Q: What does r2SCAN + Boltzmann transport with a constant relaxation time give for 3R-Nb2CS2 (r2SCAN-optimized geometry) (remark: this method missed its lab check on Hall coefficients for a constant mean free path; without dispersion, so weakly bound layers or chains may lie too far apart; the mean Hall coefficient's sign depends on the scattering that is assumed; so anisotropic that a polycrystal's value can lie far from the mean)?
A: The ordinary Hall effect (OHE) coefficient in a weak a-axis magnetic field at 295 K (negative for electrons) is 1.66 ×10⁻¹⁰ m³/C, the RH (ordinary, B → 0, B ∥ c, T = 295 K, negative if electron-like) is -2.65 ×10⁻¹⁰ m³/C and the ordinary RH at 295 K (low-field limit, directional average, negative if electron-like) is 0.219 ×10⁻¹⁰ m³/C.

Task: estimate the r2SCAN + SOC + Boltzmann transport with a constant mean free path result for K3Au5Pb in Imma (r2SCAN structure, axes a < c < b) (remark: the same calculation in r2SCAN missed its lab check; a component's sign depends on the scattering that is assumed; so anisotropic that a polycrystal's value can lie far from the mean).
Answer: ordinary Hall effect (OHE) coefficient in a weak a-axis magnetic field at 295 K (negative for electrons) -55.6 ×10⁻¹⁰ m³/C, ordinary Hall coefficient for B ∥ b and ωcτ ≪ 1 at 295 K (RH < 0 for electrons) -8.50 ×10⁻¹⁰ m³/C, RH (ordinary, B → 0, B ∥ c, T = 295 K, negative if electron-like) -51.7 ×10⁻¹⁰ m³/C and ordinary RH at 295 K (low-field limit, directional average, negative if electron-like) -38.6 ×10⁻¹⁰ m³/C

Q: What does HSE06 + Boltzmann transport with a constant relaxation time give for HfAg in P4/nmm, no. 129 (r2SCAN-optimized geometry) (remark: the same calculation in r2SCAN missed its lab check on Hall coefficients for a constant mean free path; a component's sign depends on the scattering that is assumed)?
A: The ordinary Hall effect (OHE) coefficient in a weak a-axis magnetic field at 295 K (negative for electrons) is -1.08 ×10⁻¹⁰ m³/C, the RH (ordinary, B → 0, B ∥ c, T = 295 K, negative if electron-like) is 1.57 ×10⁻¹⁰ m³/C and the ordinary RH at 295 K (low-field limit, directional average, negative if electron-like) is -0.197 ×10⁻¹⁰ m³/C.

Q: What does HSE06 + Boltzmann transport with a constant relaxation time give for L12 ZrPt3 in Pm-3m (r2SCAN structure) (remark: the same calculation in r2SCAN missed its lab check on Hall coefficients for a constant mean free path; the mean Hall coefficient's sign depends on the scattering that is assumed)?
A: The 295 K ordinary Hall coeff. (low field, − for electrons, + for holes) is 25.5 ×10⁻¹⁰ m³/C.

Q: What does r2SCAN + Boltzmann transport with a constant relaxation time give for HfOs in Pm-3m (r2SCAN structure) (remark: this method missed its lab check on Hall coefficients for a constant mean free path)?
A: The 295 K ordinary Hall coeff. (low field, − for electrons, + for holes) is 7.03 ×10⁻¹⁰ m³/C.

Task: estimate the HSE06 + Boltzmann transport with a constant mean free path result for BaRh2Si2 in P2_1/c, no. 14 (relaxed using the r2SCAN functional, b the shortest axis and a the longest) (remark: the same calculation in r2SCAN missed its lab check; the mean Hall coefficient's sign depends on the scattering that is assumed; so anisotropic that a polycrystal's value can lie far from the mean).
Answer: ordinary RH at 295 K (low-field limit, directional average, negative if electron-like) 0.692 ×10⁻¹⁰ m³/C

Q: What does HSE06 + Boltzmann transport with a constant relaxation time give for Mo6SbS8 in R-3, no. 148 (r2SCAN-optimized geometry) (remark: the same calculation in r2SCAN missed its lab check on Hall coefficients for a constant mean free path; a component's sign depends on the scattering that is assumed; so anisotropic that a polycrystal's value can lie far from the mean)?
A: The ordinary Hall effect (OHE) coefficient in a weak a-axis magnetic field at 295 K (negative for electrons) is 1.97 ×10⁻¹⁰ m³/C, the RH (ordinary, B → 0, B ∥ c, T = 295 K, negative if electron-like) is -5.43 ×10⁻¹⁰ m³/C and the ordinary RH at 295 K (low-field limit, directional average, negative if electron-like) is -0.493 ×10⁻¹⁰ m³/C.

Q: What does LAK + Boltzmann transport with a constant relaxation time give for SrRh2P2 in I4/mmm, no. 139 (r2SCAN-optimized geometry) (remark: the same calculation in r2SCAN missed its lab check on Hall coefficients for a constant mean free path; the mean Hall coefficient's sign depends on the scattering that is assumed)?
A: The ordinary Hall effect (OHE) coefficient in a weak a-axis magnetic field at 295 K (negative for electrons) is 0.302 ×10⁻¹⁰ m³/C, the RH (ordinary, B → 0, B ∥ c, T = 295 K, negative if electron-like) is 0.455 ×10⁻¹⁰ m³/C and the ordinary RH at 295 K (low-field limit, directional average, negative if electron-like) is 0.353 ×10⁻¹⁰ m³/C.

Q: What does r2SCAN + SOC + Boltzmann transport with a constant mean free path give for MoSi2-type Zr2Pd in I4/mmm (r2SCAN structure) (remark: the same calculation in r2SCAN missed its lab check)?
A: The ordinary Hall effect (OHE) coefficient in a weak a-axis magnetic field at 295 K (negative for electrons) is 2.41 ×10⁻¹⁰ m³/C, the RH (ordinary, B → 0, B ∥ c, T = 295 K, negative if electron-like) is -0.723 ×10⁻¹⁰ m³/C and the ordinary RH at 295 K (low-field limit, directional average, negative if electron-like) is 1.37 ×10⁻¹⁰ m³/C.

Q: What does HSE06 + Boltzmann transport with a constant relaxation time give for La3Nb2N6 in I4/mmm, no. 139 (r2SCAN-optimized geometry) (remark: the same calculation in r2SCAN missed its lab check on Hall coefficients for a constant mean free path; so anisotropic that a polycrystal's value can lie far from the mean; numerically unsure, as it hardly conducts in one direction)?
A: The ordinary Hall effect (OHE) coefficient in a weak a-axis magnetic field at 295 K (negative for electrons) is -8.60 ×10⁻¹⁰ m³/C, the RH (ordinary, B → 0, B ∥ c, T = 295 K, negative if electron-like) is -12.0 ×10⁻¹⁰ m³/C and the ordinary RH at 295 K (low-field limit, directional average, negative if electron-like) is -9.74 ×10⁻¹⁰ m³/C.

Task: estimate the PBEsol + Boltzmann transport with a constant mean free path result for V2AlC MAX phase in P63/mmc (r2SCAN structure) (remark: the same calculation in r2SCAN missed its lab check; a component's sign depends on the scattering that is assumed; so anisotropic that a polycrystal's value can lie far from the mean).
Answer: ordinary Hall effect (OHE) coefficient in a weak a-axis magnetic field at 295 K (negative for electrons) -0.589 ×10⁻¹⁰ m³/C, RH (ordinary, B → 0, B ∥ c, T = 295 K, negative if electron-like) 0.650 ×10⁻¹⁰ m³/C and ordinary RH at 295 K (low-field limit, directional average, negative if electron-like) -0.176 ×10⁻¹⁰ m³/C

Q: What does r2SCAN + Boltzmann transport with electron-phonon scattering give for LiAg2Al in Fm-3m, no. 225 (remark: this method missed its lab check on Hall coefficients for a constant mean free path)?
A: The 295 K ordinary Hall coeff. (low field, − for electrons, + for holes) is 0.544 ×10⁻¹⁰ m³/C and the 295 K carrier Hall mobility (phonon scattering only) is 12 cm²/Vs.